| Formula | Space group | Case | Theory | Remark | Result | measured |
|---|---|---|---|---|---|---|
| MnFeSSe (11-20) surface | R3m | 5.2 Å slab | WC | - | E_vac − EF 4.36 eV | - |
| AlZnScO4 | R3m | titanium incorporated on the scandium sublattice, sublattice concentration 1/4 | DFT-LDA | - | theoretical width of the largest electronic gap close to EF 3.112 eV; theoretical highest occupied to lowest unoccupied eigenvalue gap 0.000 eV | - |
| wurtzite GaP | P63mc | (10-10) surface, 13.3 Å film | GGA-PBE | - | electron affinity (EA) 3.87 eV | GaP (cubic, F-43m): electron affinity = 4 eV |
| ZnTe | - | (10-10) film, about 11 Å thick, with Se for the outermost Te | GGA-PBEsol | - | electron affinity (EA) 3.92 eV | - |
| KTlCl2 | P-3m1 | (10-10) surface, 7.5 Å film | GGA-PBEsol | - | theoretical VBM–CBM gap 3.66 eV | - |
| AuAgTe4 | P2/c | neutral Te interstitial, 24-atom cell, from the pure elements | PBE+D3(BJ) | doubtful: it includes the strain energy of another functional's geometry | ΔEf 0.95 eV | - |
| GaAlLi2O4 | Pc | - | SevenNet-l3i5 (machine-learned potential) | - | transverse wave speed cT in a polycrystalline solid 3.852 km s⁻¹; Debye characteristic temperature from elastic data 576.2 K | - |
| Pd2Mn | Pnma | chromium incorporated on the manganese sublattice, sublattice concentration 1/8 | GGA-PBEsol | - | DOS within ~0.4 eV of EF 0.633 states/eV per atom; spin polarization ratio near the Fermi energy -13.58 %; M_tot per cell 0.698 Bohr magnetons; largest atomic spin magnetic moment 3.755 Bohr magnetons | - |
| MoSTe | P-3m1 | sheet, 3 layers | DFT-LDA | doubtful | ionisation energy 3.85 eV | - |
| GaInAl2O6 (10-10) surface | P-3m1 | 8.2 Å slab | revPBE | - | ionisation energy 5.80 eV | - |
| CdTiO3 | R3c | - | GGA-PBEsol | - | formation energy -2.33 eV per atom | CdTiO3 (phase not stated): formation enthalpy = -1231 kJ/mol (298 K) |
| ordered Hf0.8Ti0.2C | R-3m | - | DFT-LDA | doubtful: it includes the strain energy of another functional's geometry | formation energy -0.97 eV per atom | - |
| KSbO2 (001) surface | C2/c | 9.2 Å slab | GGA-PBEsol | - | mean nearest-neighbour distance 2.140 Å; slab thickness between the outermost nuclei 7.338 Å; closest atom–atom distance 1.899 Å | - |
| GaInO3 II (10-10) surface | - | 8.6 Å slab | GGA-PBEsol | - | electron affinity (EA) 5.00 eV | - |
| polar orthorhombic ZrO2 | - | sulfur incorporated on the oxygen sublattice (3-fold site), sublattice concentration 1/16 | SevenNet-0 (machine-learned potential) | - | ΔE_sub 4.38 eV | - |
| In4AsN3 | P-43m | - | GGA-PBE | - | density ρ 6.303 g/cm3; mean nearest-neighbour distance 2.283 Å; a-axis length 5.335 Å; mean bond length at the As site for 4-fold coordination 2.520 Å; mean bond length at the N site for 4-fold coordination 2.249 Å | - |
| Al3In3N4P2 | P3m1 | - | r²SCAN | - | formation energy -0.41 eV per atom | - |
| Sn2GeSi | Cm | (010) surface, 8.2 Å film | GGA-PBEsol | - | E_vac − EF 4.38 eV | - |
| PbSiCS | R3m | - | PBE+D3(BJ) | - | electron band mass 0.26 m_e | - |
| NiHfSi2 (100) surface | Pmn21 | 5.7 Å slab | vdW-DF | - | DOS within ~0.2 eV of EF 0.604 states/eV per atom | - |
| Ga2Ni3Sb2 (001) surface | C2/m | 10.3 Å slab | DFT-LDA | - | DOS within ~0.2 eV of EF 0.434 states/eV per atom | - |
| Al3In2ScS3Te6 | - | 2D sheet | GGA-PBE | - | DOS within ~0.4 eV of EF 0.279 states/eV per atom | - |
| AlGa2YN4 | Pm | - | GGA-PBEsol | - | V/N 12.6 Å^3/atom | - |
| GaAlIn2P3As | Pmm2 | - | MACE-MPA-0 (machine-learned potential) | - | V/N 24.3 Å^3/atom | - |